Simulation summary

We ran r2SCAN on Cu2MgSiS4 (Pc) and found that its lowest optical phonon at the zone centre (negative if imaginary) is 69.66 cm⁻¹. We ran r2SCAN on MnFe (Cmmm) (remark: doubtful: it relaxed to a cell whose proportions differ from the given one's by over 8%) and found that its lowest optical phonon at the zone centre (negative if imaginary) is 133.9 cm⁻¹. When cubic ordered PbGe0.25Sn0.75 (P-43m, cubic) is calculated with BLYP, the lowest optical phonon at the zone centre (negative if imaginary) is 22.90 cm⁻¹. When orthorhombic Al5InPAs5 (Pmm2, orthorhombic) is calculated with r2SCAN, the lowest optical phonon at the zone centre (negative if imaginary) is 55.03 cm⁻¹, the mean lattice thermal conductivity at 300 K is 32.33 W/(m K) and the mean lattice thermal conductivity at 300 K with a single isotope of each element is 32.37 W/(m K).